F6In3V in Pnnm / r²SCAN+U shifted to the HSE06 gap / calculated onset energy in excess of the band gap E_g: 0.50 eV / direct absorption onset at α = 10 μm⁻¹: 2.75 eV / absorption coefficient at 589 nm from direct transitions: 0.00 per μm / ideal solar conversion efficiency of a 0.5 micron thick PV cell without phonon-assisted absorption: 11.1 %
BiCdNpO6 in P-31c / r²SCAN shifted to the HSE06 gap with spin–orbit coupling / calculated onset energy in excess of the band gap E_g: 0.01 eV / direct absorption onset at α = 10 μm⁻¹: 2.94 eV / absorption coefficient at 589 nm from direct transitions: 6.1 per μm / ideal solar conversion efficiency of a 0.5 micron thick PV cell without phonon-assisted absorption: 25.4 %